DFT results

a-InGaZnO4, O atom (neighbours Ga at 1.89 Å (which has 4 O), Zn at 1.98 Å (4 O), Zn at 2.07 Å (4 O), In at 2.24 Å (5 O); 3.23 Å from the defect) at an O vacancy (charge +2; the missing O was bonded to 1 In, 1 Ga and 1 Zn; nearest metals Zn at 2.0 Å, Ga at 2.3 Å, In at 2.5 Å, Ga at 3.1 Å and Ga at 3.3 Å) | r²SCAN (remark: such values missed their lab check; a learned potential made the glass) | ¹⁷O NMR quadrupolar coupling parameter C_Q: -1.88 MHz | ηQ: 0.50